Calculated properties

crystal  symmetry  system  functional  calculated band gap Eg [eV]  measured
Sr2TeS  P4/mmm, tetragonal  -  DD-PBE0  3.01  -
D019 MoRh3  P63/mmc, hexagonal  -  r2SCAN+SOC  0.00  -
PdIn3Zn4  P4/mmm  -  hybrid DFT (HSE06)  0.00  -
β-cristobalite-type GeO2  I-42d  -  DFT (PBEsol)  3.76  GeO2 (rutile, P42/mnm): optical gap = 5.35 eV (direct-allowed transition)
BaC2 (barium carbide)  C2/c, monoclinic  -  hybrid DFT (HSE06)  3.06  -
Te2As2S  R-3m, rhombohedral  under 2 GPa  GW (G₀W₀@HSE06)  0.71  -
TlAlPAs  R3m, rhombohedral  -  hybrid DFT (HSE06)  0.85  -
CdSnGeZnS4  Pm, monoclinic  -  DD-r2SCANH  1.54  -
Co3Al2Ga  P-3m1, trigonal  -  hybrid DFT (HSE06)  0.00  -
HP-bismuth oxide  P31c, trigonal  -0.8% isotropic strain within the (0001) plane  GW (G₀W₀@r2SCAN)  2.44  unstrained Bi2O3 (phase not stated): band gap = 2.8 eV (300 K, direct)
CdInPSe  R3m, rhombohedral  -  hybrid DFT (HSE06)  1.30  -
Ba2ZrSnN4  I-4, tetragonal  -  M06-HF  8.35  -
2H-zinc sulfide  -  under +6.75% shear between [1-100] and [0001]  hybrid DFT (HSE06)  3.21  unstrained ZnS (2H, P63mc): band gap = 3.91 eV (2 K, gap at Gamma)
Sr2Cu  Fm-3m, cubic  at the lattice parameters of Sr2Rh  DFT (PBEsol)  0.00  -
α-lithium gallate  R-3m, rhombohedral  -  DFT (PBEsol)  4.01  LiGaO2 (orthorhombic, Pna21): band gap = 5.6 eV
InAl3As3N  Pm  -  hybrid DFT (HSE06)  0.00  -
Ga2S3  Imm2  -  B3PW91  2.93  Ga2S3 (Cc): band gap = 3.4 eV
Sn3Ge8Pb  P3m1, trigonal  -1.5% isotropic strain within the (11-20) plane  sX-LDA  0.00  -
stannite Cu2CdGeTe4  -  -  ωB97X  4.70  -
TiSn2Se6  C2/m  -1.2% uniaxial strain along [010]  HSE06+D3(BJ)  0.47  -
CdHg3STe3  Amm2, orthorhombic  -  DFT-LDA  0.00  -
NaAlSe2S  Cm, monoclinic  -  HSEsol  0.75  -
Ta2W2Se6TeS  Cm, monoclinic  -  HSE06+D3(BJ)  0.00  -
MgMnPt2  Pmmm, orthorhombic  under 3 GPa  rSCAN  0.00  -